- VPt<sub>4</sub>S<sub>3</sub>Se<sub>7</sub> (Cm), ultrathin sheet, layer number N = 1: r2SCAN+D3(BJ) (remark: doubtful) conduction band minimum below the vacuum level 4.88 eV
- LiScAs<sub>2</sub>O<sub>7</sub> (C2), neutral O vacancy (site 2 of 4), 33 atoms per supercell: DFT-HSE06 calculated width of the largest electronic gap close to E<sub>F</sub> 5.080 eV, calculated E<sub>gap</sub> (HOMO-LUMO) 5.080 eV
- Rb<sub>2</sub>Cu<sub>2</sub>ZrS<sub>4</sub> (P-1): DFT-PBEsol calculated E<sub>gap</sub> (HOMO-LUMO) 0.000 eV
- RbGd<sub>2</sub>CuS<sub>4</sub> (Cmcm), substitutional Br on the S site (next to 2 Cu), 1 out of 16: DFT-PBEsol (remark: doubtful) net μ<sub>spin</sub> per cell 55.89 μ_B, highest spin magnetic moment among all atomic sites 6.899 μ_B
- SmC3O6H3 (R3m), neutral Li interstitial (Li_i), 26 atoms/cell: DFT-PBEsol density of electronic states g(E) within roughly 0.4 eV on either side of the Fermi level 0.492 states/eV per atom, spin polarisation in the vicinity of the Fermi level 100 %, net μ<sub>spin</sub> per cell 11 μ_B, highest spin magnetic moment among all atomic sites 5.302 μ_B
- BaIrIn2 (R3m), (11-20) surface, 7.0 Å film: DFT-PBEsol surface energy per unit area 0.74 J/m^2
- CuNbO<sub>3</sub> (P-1), (010) slab, t<sub>film</sub> = 13.5 Å: HISS ionization potential 6.52 eV
- ZrWO<sub>4</sub> (I4<sub>1</sub>/amd), neutral Zr-on-W antisite, 24 atoms per supercell: r2SCAN+SOC density of electronic states g(E) within roughly 0.4 eV on either side of the Fermi level 0.508 states/eV per atom
- Ca4Mg (P-421c), (110) surface, 19.9 Å film: DFT-PBEsol surface energy per unit area 0.47 J/m^2
- Co7Pd3 (P-6m2): DFT-PBEsol formation energy per atom 0.10 eV atom⁻¹
- stannite-type MgCu<sub>2</sub>SnS<sub>4</sub>: DFT-HSE06 a-axis lattice constant 5.550 angstrom, lattice constant c 10.86 angstrom
- Ti4AlC3 (P63/mmc), Hf substituting for Ti (3-fold site), 12.5% Hf: DFT-HSE06 density of electronic states g(E) within roughly 0.4 eV on either side of the Fermi level 0.199 states/eV per atom
- Ti<sub>3</sub>Ir<sub>2</sub>Pd (P4/mmm), (110) slab, t<sub>film</sub> = 8.1 Å: DFT-r2SCAN density of electronic states g(E) within roughly 0.2 eV on either side of the Fermi level 0.918 states/eV per atom
- WMo<sub>3</sub>Se<sub>6</sub>Te<sub>2</sub> (Cm), neutral Te-on-Se antisite (site 6 of 6), 24 atoms per supercell: DFT (LDA) calculated width of the largest electronic gap close to E<sub>F</sub> 0.727 eV, calculated E<sub>gap</sub> (HOMO-LUMO) 0.727 eV
- AcZnAsO (P4/nmm), (101) slab, t<sub>film</sub> = 3.8 Å: DFT-r2SCAN ionization potential 3.81 eV
- alpha-Bi2O3 (P21/c): DFT-PBEsol m<sub>e</sub>* 0.99 m0